With r2SCAN+rVV10, we obtain for MgCp2 adsorbed on Si(111), with one H on each top Si atom (adsorbed as the whole molecule, 0.87 per square nanometre) (remark: not checked against measurements) an adsorbate binding energy Eb (more negative = stronger binding) of -0.35 eV.
Calculations on atomic O adsorbed on α-cristobalite SiO2(101) with 2.4 OSiMe3 and 2.4 OH per nm² (adsorbate loading of 0.61 per nm²) with CCSD(T)-corrected RPA+rSE//r2SCAN+rVV10 (remark: not checked against measurements; distant slab atoms move, so it may depend on the cell's size; one of several forms of this termination; at best metastable, as a reacted form is lower in r2SCAN+rVV10; a bond of the surface opens) yield an adsorbate binding energy Eb (more negative = stronger binding) of -1.35 eV.
With r2SCAN+rVV10, we obtain for H2O adsorbed on chlorinated α-Al2O3(0001), with 5.1 terminal Cl and 5.1 bridging OH per nm² (adsorbed as the whole molecule, 0.73 per square nanometre) (remark: not checked against measurements) an adsorbate binding energy Eb (more negative = stronger binding) of -0.86 eV.
With rev-vdW-DF2//r2SCAN+rVV10, we obtain for AlMe2Cl adsorbed on fluorinated anatase TiO2(001), with 4.7 terminal F per nm² (adsorbed as the whole molecule, 0.78 per square nanometre) (remark: not checked against measurements; the real surface's reconstruction is left out; counts from the monomer, though the vapour can be largely dimers) an adsorbate binding energy Eb (more negative = stronger binding) of -1.36 eV.
Calculations on AlMeCl2 adsorbed on amorphous HfO2 with 6.7 OH per nm² (adsorbed as the whole molecule, 0.84 per square nanometre) with rev-vdW-DF2//r2SCAN+rVV10 (remark: not checked against measurements; partly dissociated, with a bond stretched by over 18%; one small patch, and a learned potential made the glass; counts from the monomer, though the vapour can be largely dimers) yield an adsorbate binding energy Eb (more negative = stronger binding) of -2.32 eV.
Calculations on BH3 adsorbed on Mo(110) precovered with 7.1 F per nm² (1.12 nm² cell) with rev-vdW-DF2 (remark: this method missed its lab check on clean surfaces; the layer rearranges into a higher form than its reference, and a lower one may exist) yield an adsorption energy ΔE_ads (exothermic negative) of -2.34 eV and a change in E_ads with respect to the pristine surface (positive = less strongly bound) of 0.63 eV.